First-principles data

Within MACE-MPA-0 (machine-learned potential), NbAu2 (I4/mmm) is found to have a ΔE_f of -0.11 eV/atom.
Cs2KMoBrF5 (I4mm) ((001) in-plane biaxial strain of +3%) was studied in DFT (PBEsol), where its volume equals 24.1 Å³/atom.
Within PET-MAD-S 1.6 (machine-learned potential), Sr4SeS2Te (Pmmm) (with the lattice vectors of Ba4SeS2Te) (remark: without LO-TO splitting) is found to have an ω_max(Γ) of 191 cm-1.
Within AM05, V2Al (Cmcm) (+3% biaxial strain in the (010) plane, other dimensions held) is found to have a calculated bandgap of 0.00 eV.
Within r2SCAN meta-GGA, CaLaRhPt (Amm2) (with the lattice vectors of CaLaRhNi) is found to have a lowest optical phonon frequency at Γ (imaginary shown as negative) of 69.26 cm-1.
Within r²SCAN+D3(BJ), 1T-HfSe2 (P-3m1) (at 6 GPa) is found to have a lowest optical phonon frequency at Γ (imaginary shown as negative) of 119.0 cm-1.
Within HSE06 hybrid DFT, Sn2AlNbO6 (Pmm2) is found to have a ΔE_f of -2.10 eV/atom.
Within DFT (PBEsol), SrTiP2O8 (C2/m) is found to have an orientationally averaged electronic relative permittivity ε_r,∞ of 3.621 and a mean long-wavelength refractive index of 1.903.
ScW5 (P2/m) was studied in r2SCAN meta-GGA, where its D(E) averaged from about 0.4 eV below to about 0.4 eV above E_F equals 0.655 states/eV per atom.
AlNbO4 (Cmmm) (+1% biaxial strain in the (100) plane) was studied in MACE-MPA-0+D3(BJ) (machine-learned potential), where its strain energy equals 3.420 meV per atom and its average in-plane stress (σ_xx + σ_yy)/2 (tensile > 0) equals 5.098 GPa.
Within DFT (PBEsol), ZrAl3-type Pd3In (I4/mmm) (ε_[001] = -1%, uniaxial) is found to have a volume of 15.6 Å³/atom.
MnFeB2 (Amm2) was studied in HISS, where its lowest optical phonon frequency at Γ (imaginary shown as negative) equals 241.7 cm-1.